First-principles data

Formula & Space group & System & Functional & Remark & Result \\
\hline
C3H9ClGe & P21/m & on the lattice of C3H9ClSi & optB88-vdW & - & calculated band-gap energy 5.38 eV \\
TiCoSi & Pnma & +2% uniaxial strain along [100], other dimensions held & DFT-PBEsol & - & reflectance at 589 nm 57.25 %; index of refraction n for 589 nm light 3.612; Im(ñ) at 589 nm 3.539; index of refraction n for 193 nm light 1.806; Im(ñ) at 193 nm 1.834 \\
Sr$_{3}$ZnO$_{4}$ & Amm2 & - & hybrid DFT (HSE06) & doubtful: two programs disagree under PBEsol & average nearest-neighbor distance 2.204 Å; a-axis lattice constant 3.846 Å; lattice constant c 8.675 Å; mean bond length between the Sr site and its 4 nearest neighbours 2.388 Å \\
ZrSnS$_{2}$Se$_{2}$ & - & free-standing 2D crystal, +0.5% biaxial strain in its plane & DFT (r2SCAN) & - & calculated direct band gap 0.751 eV \\
La$_{2}$FeRhGe$_{4}$ & Amm2 & - & DFT (r2SCAN) & doubtful: the average over energy may be far from the value at the Fermi level itself, and can even change the other way & DOS within ~0.2 eV of E$_{F}$ 0.408 states/eV per atom \\
Mg2ZnS2Se & I4mm & - & DFT (LDA) & - & V/N 17.2 Å³/atom \\
Mo$_{2}$W$_{2}$S$_{7}$Te & P3m1 & +1.6% uniaxial strain along [11-20] & r2SCAN+D3(BJ) & - & V/N 18.9 Å³/atom \\
FePdAs & P4/nmm & on the lattice of FePdP & hybrid DFT (HSE06) & - & calculated band-gap energy 0.00 eV \\
TiMoN2 & P63/mmc & +2.25% shear strain between [1-100] and [0001] & AM05 & - & DOS within ~0.2 eV of E$_{F}$ 0.431 states/eV per atom \\
lithium orthothiophosphate (Li$_{3}$PS$_{4}$) & I-42m & - & DFT (r2SCAN) & - & V/N 19.4 Å³/atom \\
VTaGe & I4/mmm & - & DFT (r2SCAN) & - & formation energy per atom -0.15 eV atom⁻¹ \\
Si$_{6}$H$_{22}$N$_{2}$O$_{6}$P$_{2}$ & P2$_{1}$/c & - & rVV10 & - & bulk modulus 10 GPa \\
ZrHfGa4 & P6/mmm & - & hybrid DFT (HSE06) & doubtful: it includes the strain energy of another functional's geometry & formation energy per atom -0.47 eV atom⁻¹ \\
C8H4As2 & P21/c & at 4 GPa & rVV10 & doubtful: the cell isn't fully relaxed; without LO-TO splitting & highest optical phonon frequency at Γ 3113 cm^-1 \\
K$_{4}$Pt$_{2}$Te$_{3}$Se & Cm & +1.6% biaxial strain in the (100) plane, other dimensions held & AM05 & - & reciprocal of the direction-averaged inverse hole effective mass 1.491 m0 \\
Li$_{2}$NbVS$_{4}$ & P-6m2 & - & DFT (r2SCAN) & doubtful: the gap is so narrow that the bands may be inverted & CBM effective mass 0.86 m0 \\
WPdNi$_{2}$Ge$_{2}$ & P4mm & - & PBEsol+DMFT & - & max. long-lived d moment (PM state) 0.089 μ_B; highest instantaneous on-site magnetic moment of the d electrons 0.982 μ_B; m*/m$_{band}$ 1.194 \\
B1 yttrium monoselenide & - & +0.8% uniaxial strain along [001] & LAK & - & DOS within ~0.2 eV of E$_{F}$ 0.517 states/eV per atom; average electron speed at the Fermi level 8.186 10⁵ m/s; strain energy 0.727 meV/atom; uniaxial stress σ (positive in tension) 1.365 GPa \\
C$_{6}$H$_{5}$FN$_{2}$ & P-1 & at 6 GPa & PET-MAD-S 1.6+D3(BJ) (machine-learned potential) & - & V/N 7.9 Å³/atom \\
VHfS4 & I-4 & spins ferromagnetic & WC & - & spin polarization near the Fermi level 76.93 %; maximum site-projected spin moment 0.827 μ_B \\
Ca3N2 & P63/mmc & - & DFT (r2SCAN) & - & bulk modulus 72 GPa \\
Ti$_{2}$Zr$_{2}$O & P4/mmm & +1.6% biaxial strain in the (110) plane, other dimensions held & DFT-PBEsol & - & DOS within ~0.2 eV of E$_{F}$ 1.103 states/eV per atom; strain energy 8.026 meV/atom; mean in-plane stress (negative in compression) 5.087 GPa \\
PbZn$_{5}$Se$_{2}$Te$_{4}$ & P3m1 & - & DFT (r2SCAN) & - & formation energy per atom -0.56 eV atom⁻¹ \\
orthorhombic barium indate & - & - & r2SCAN+D3(BJ) & doubtful & reciprocal of the direction-averaged inverse hole effective mass 0.719 m0 \\
PtGe$_{2}$O$_{4}$ & P2$_{1}$/c & - & evGW@r2SCAN & - & calculated direct band gap 2.301 eV; median of the optical transition energies 7.602 eV \\
V$_{5}$CrMn$_{6}$ & Immm & - & MACE-MPA-0 (machine-learned potential) & - & bulk modulus 222 GPa \\
Cr3AlN2 & P63/mmc & on the lattice of Ti3AlN2 & SevenNet-l3i5 (machine-learned potential) & - & Hill shear modulus 35.45 GPa; E$_{VRH}$ 98.48 GPa; elastic tensor component C$_{11}$ 210.0 GPa; elastic tensor component C$_{12}$ 122.9 GPa; elastic tensor component C$_{13}$ 110.0 GPa; elastic tensor component C$_{33}$ 224.8 GPa \\
I-copper tungsten sulfide & I-42m & - & DFT (LDA) & - & V/N 19.5 Å³/atom \\
HfFePd$_{6}$ & P4/mmm & on the lattice of HfTiPd6 & DFT-PBEsol & - & spin polarization near the Fermi level -33.36 %; maximum site-projected spin moment 3.414 μ_B \\
InGa$_{3}$Al$_{4}$Se$_{8}$ & P3m1 & - & rev-vdW-DF2 & - & CBM effective mass 0.60 m0 \\
CaCu$_{2}$Ga & R-3m & - & hybrid DFT (HSE06) & - & θ$_{D}$ from elastic constants 306.9 K \\
VMnCo$_{4}$Ga$_{2}$ & R-3m & +3% biaxial strain in the (0001) plane & PET-OMat-S (machine-learned potential) & - & V/N 12.5 Å³/atom \\